Simulation summary

Formula & Space group & System & Method & Remark & Result \\
\hline
hydrogen interstitial defect in amorphous In-Ga-Zn oxide of metal composition In:Ga:Zn = 4:1:1 & - & mean across sites & HSE06 (relaxed in HSE06) & a learned potential made the glass; not checked against measurements; in r2SCAN it would probably ionise first at some sites & lowest elementary-step migration energy of metal-bound H to another metal, charge -1 0.88 eV \\
bare Ir(111) surface & - & C atom (bonded to H, O and 2 C) of intact adsorbed iPrOH, surface coverage 0.98 nm⁻² & r²SCAN ΔSCF on r²SCAN+rVV10 geometries & - & C 1s binding energy (referenced to the Fermi level, calibrated to one measured line) 285.99 eV \\
Si(111), with one CH3 on each top Si atom & - & recoil ejection of CH3 from the surface, recoil group: whole CH$_{3}$, direction: outward normal, surface attachment: 1 C-Si bond, depth of group's C below highest atom: 0.40 Å, cell: 1.15 nm², temperature: 0 K & r²SCAN molecular dynamics & this method missed its lab check on differences between elements' cohesive energies; the threshold for a recoil of one of its atoms alone could be quite different & threshold energy for recoil ejection 3.59 eV; ratio of the recoil energy threshold to the removal energy with atoms held fixed 1.04 \\
amorphous Si2N2O with 1.7 NH2, 3.4 OH and 3.4 NH per nm² & - & reaction SiCl4 → SiCl3* + Cl*, 1.18 nm² cell, gas at 10 Pa & transition-state theory on optB88-vdW//r²SCAN+rVV10 & r2SCAN+rVV10 missed its lab check on sticking probabilities; its edge-sharing tetrahedra may be unusually reactive; one patch of a glass that a learned potential made; the slab has a lower form; with estimated vibrations & log10 of the surface reaction rate constant relative to the adsorbed state, k in s⁻¹, T = 250 °C 5.3 \\
InGaZnO$_{4}$ (amorphous, low density, 4.75 g/cm³) & - & O atom (neighbours Ga at 1.83 Å (which has 4 O), Zn at 1.94 Å (4 O), In at 2.06 Å (4 O); 2.85 Å from the defect) at an O vacancy (charge +1; the missing O was bonded to 1 In, 1 Ga and 1 Zn; nearest metals In at 1.7 Å, Zn at 1.9 Å, Ga at 2.7 Å, Zn at 2.9 Å and Zn at 3.6 Å) & r²SCAN & not checked against measurements; a learned potential made the glass; this form is never the stable one in HSE06 & isotropic component of the ¹⁷O hyperfine tensor -45.5 MHz; smallest-magnitude principal value of the ¹⁷O hyperfine tensor -37.7 MHz; oxygen-17 principal hyperfine parameter A of intermediate magnitude -37.8 MHz; principal value of A(¹⁷O) with the largest magnitude -61.2 MHz \\
amorphous SiO$_{2}$ surface with an OH density of 4.1 nm⁻² & - & reaction O-H* + SiMe2(C2H4CF3)(NMe2) → O-SiMe2(C2H4CF3)* + HNMe2 (SiMe2(C2H4CF3)(NMe2) = (dimethylamino)dimethyl(3,3,3-trifluoropropyl)silane), slab cell with a surface area of 1.45 nm² & optB88-vdW//r²SCAN+rVV10 & not checked against measurements; one patch of a glass that a learned potential made; the slab has a lower form & adsorbed-product state energy with respect to the isolated reactants -1.83 eV; reaction energy including product desorption, relative to the separated reactants -1.25 eV; energy cost of desorbing the volatile by-product 0.58 eV \\
TiN & Fm-3m & close-packed A-type step (square microfacet) on the N-terminated (111) surface, stepped (335) surface, terraces 9.5 Å across, non-reconstructed one-layer step, edge termination of second-lowest PBEsol formation energy with chemical potentials halfway between their limits, most undercoordinated atom Ti (3 neighbors), depleted in N by 1.3 atoms per repeat length relative to bulk and terraces & GGA-PBEsol & such dipoles came out smaller than the few measured ones & dipole moment per step-edge period μ$_{step}$ (positive for a work function decrease) 1.999 D \\
tetragonal GeO$_{2}$ & - & vacancy–vacancy defect pair (V$_{\mathrm{Ge}}$–V$_{\mathrm{O}}$), minimum-energy configuration at every charge state & r²SCAN & not checked against measurements & algebraically smallest eigenvalue of P$_{ij}$, the elastic dipole tensor, in the -2 charge state with E$_{F}$ at the valence-band edge (positive if the crystal expands) 1.9 eV; middle eigenvalue of the elastic dipole tensor, charge state -2, E$_{F}$ at the valence band maximum (positive for lattice expansion) 7.3 eV; elastic dipole tensor, max. principal value (q = -2, E$_{F}$ at VBM, > 0 for expansion) 16.2 eV \\
SrTiO$_{3}$ in the perovskite structure with 4 Y and 4 Al substituting for Sr and Ti, respectively, per 8 f.u. & - & single quasirandom configuration, fully relaxed at zero pressure & r²SCAN+rVV10 & not checked against measurements & ΔE vs. 0.5 SrTiO$_{3}$ (perovskite) + 0.5 YAlO$_{3}$ (perovskite) 219.6 meV per formula unit \\
ceria (CeO$_{2}$) & Fm$\bar{3}$m & germanium incorporated on the cerium sublattice & DD-RSH-CAM & - & zero-phonon line (ZPL) for electron capture at q = +3 3.47 eV; reorganisation energy λ for electron capture by a centre of charge +3 1.48 eV; mean phonon energy of the q → q − 1 electron-capture transition with q = +3 93 meV; classical ΔE$_{b}$ for nonradiative electron capture at charge +3 0.67 eV; free-to-bound emission peak (radiative electron capture, initial q = +3) 1.99 eV; free-to-bound emission linewidth at 300 K (electron capture in charge state +3) 0.90 eV \\
free-standing HfO$_{2}$ slab (parent phase: monoclinic P21/c, orientation: (111), cation layers: 5) & - & +3% in-plane biaxial strain, unpassivated & r²SCAN+rVV10 & not checked against measurements & cation Bader charge averaged over cation layer 1 on both sides (layer 1 = outermost) 2.62 e; cation Bader charge averaged over cation layer 2 on both sides (layer 1 = outermost) 2.66 e; cation Bader charge averaged over cation layer 3 on both sides (layer 1 = outermost) 2.66 e \\
MgCl$_{2}$(10-14) facet & - & reaction Mg* + CO(g) → Mg(CO)* at a top Mg atom (originally bonded to 5 Cl), A = 1.56 nm² per surface cell & r²SCAN+rVV10 & not checked against measurements & energy change on ligand uptake -0.44 eV \\
Ru(tmm)(CO)2 adsorbed on Ru(0001) precovered with 9.8 O per nm² & - & 1.02 nm² cell, tmm: trimethylenemethane & r²SCAN+rVV10//rev-vdW-DF2 & the same calculation in rev-vdW-DF2 missed its lab check on clean surfaces & formation energy ΔE$_{f}$ with respect to solid ruthenium and gaseous CH$_{4}$, H$_{2}$O and H$_{2}$ 7.47 eV; adsorption energy penalty vs. the clean surface (positive = weaker binding) 1.57 eV \\
TiSi2 & Fddd & dissolved Pt, rich limits set by the pure elements or spontaneous vacancies, ignoring other compounds & optB86b-vdW on r²SCAN geometries & not checked against measurements & Q$_{int}$ (equilibrium, Ti-rich, from the most stable site) 2.83 eV; Q$_{int}$ (equilibrium, Si-rich, from the most stable site) 3.10 eV \\
HfO2/nitrided SiO2 on Si(001) & - & O atom (bonded to 2 Hf at 1.90 to 1.94 Å with an angle of 159°; 1.0 Å into the amorphous HfO2 from the SiO2/HfO2 interface nearest the channel's lower face) in a stack & HSE06 ΔSCF & atoms' shifts narrowly missed their lab check; one small model of the interface; includes this model's interface dipole & O 1s core-level shift relative to the mean binding energy inside the amorphous SiO$_{2}$ on the channel's top face -1.62 eV \\
ordered Hf$_{0.5}$Zr$_{0.5}$O$_{2}$ & Cmmm & N interstitial (N$_{\mathrm{i}}$) & HSE06 & a lower state may be missing; a charge may not be stable; this method missed its lab check on levels & zero-phonon line (ZPL) for electron capture at q = 0 3.19 eV; reorganisation energy λ for electron capture by a centre of charge 0 2.17 eV; free-to-bound emission peak (radiative electron capture, initial q = 0) 1.02 eV; free-to-bound emission linewidth at 300 K (electron capture in charge state 0) 0.91 eV \\
the sublimation Al2(C7H10F6NO2)2(Me)4(s) → Al2(C7H10F6NO2)2(Me)4(g) (C7H10F6NO2 has SMILES COCCNCC([O-])(C(F)(F)F)C(F)(F)F) & - & molecular crystal, space group P21/c, 2 formula units per primitive cell, hypothetical packing copied from the In analogue & r²SCAN-D4//rev-vdW-DF2 & the same calculation in rev-vdW-DF2 missed its lab check on differences between like compounds & static sublimation energy without vibrational contributions 137.9 kJ mol⁻¹; ΔH$_{subl}$ at T = 298 K 133.2 kJ mol⁻¹; static sublimation energy (D4 dispersion term only) 86.3 kJ mol⁻¹ \\
gas-phase dissociative electron attachment e⁻ + MoO2Cl2(py) → MoO2Cl(py)⁻ + Cl & - & py: pyridine & ωB97M-V//ωB97X-D3(BJ) & not checked against measurements; spin-contaminated & thermochemical threshold at 0 K 1.58 eV \\
gaseous TaF2 & - & name: tantalum difluoride & B2GP-PLYP-D3(BJ)//ωB97X-D3(BJ) & not checked against measurements; a ground state's spin is unsure & vertical ionisation energy (VIE) 8.41 eV; IE_ad 8.04 eV; EA_vert 1.38 eV; AEA 1.39 eV; negative-ion vertical detachment energy 1.44 eV \\
polar orthorhombic (Pca21) Hf0.5Zr0.5O2 with uncompensated vacancies on 1.56% of the O sites & - & clamped to the polar phase's (001) plane at -2% biaxial strain, in its own lowest orientation, one quasi-random Hf16Zr16O63 cell & r²SCAN+rVV10 & not checked against measurements & shortest axis of the pseudocubic unit cell 4.939 angstrom; intermediate edge length of the pseudocubic cell 5.144 angstrom; longest cell edge in the pseudocubic setting 5.265 angstrom \\
surface-hydroxylated α-Al$_{2}$O$_{3}$(0001) with bridge-bonded OH at an areal density of 15.3 nm⁻² & - & band of the O-H stretch of hydrogen-bonded OH bonded to two Al (the higher in wavenumber of 2 such; one mode per cell) at the reacting site after the step O-H* + SiMe3(NMe2) → O-SiMe3* + HNMe2, A$_{cell}$ = 1.4 nm² & GGA-PBEsol & the product may have lower forms & d$_{avg}$ of the bonds involved in the stretching mode 0.977 angstrom \\
amorphous TiO2 with 4.1 OH per nm² & - & reaction O-H* + Hf(MeCp)2Me2 → O-Hf(MeCp)Me2* + MeCpH (Hf(MeCp)2Me2 = dimethylbis(methylcyclopentadienyl)hafnium), 1.46 nm² cell, gas at 10 Pa & transition-state theory on HSE06-D3(BJ)//r²SCAN+rVV10 & r2SCAN+rVV10 missed its lab check on sticking probabilities; an upper limit; one patch of a glass that a learned potential made; with estimated vibrations & log10 of the surface reaction rate constant relative to the adsorbed state, k in s⁻¹, T = 250 °C 1.3 \\
amorphous InGaZnO_x (In/Ga/Zn molar ratio 10/1/1) & - & O atom (neighbours In at 2.10 Å (which has 5 O), In at 2.18 Å (5 O), In at 2.18 Å (5 O), In at 2.52 Å (6 O)), pristine structure from quench run 3, 1 eV line broadening, absolute energy scale set by the measured peak of ZnO & r²SCAN with half a core hole & such values missed their lab check; a learned potential made the glass & X-ray absorption onset E$_{onset}$ at the O K edge (0.25 Mb criterion) 531.37 eV; centre of gravity of the oxygen K-edge X-ray absorption spectrum over 528–548 eV 538.40 eV; position of the 1st of 3 absorption peaks at the O K edge 533.3 eV; O K-edge photoabsorption peak location (no. 2 of 3) 535.8 eV; O K-edge XAS peak energy E$_{peak}$ (3rd of 3) 537.1 eV \\
SiH$_{2}$I(ads) on CoSi(100) with Co/Si termination & - & - & optB88-vdW//rev-vdW-DF2 & the same calculation in rev-vdW-DF2 missed its lab check & ΔE$_{f}$ (vs. SiH$_{4}$(g), HI(g), H$_{2}$(g)) -2.54 eV \\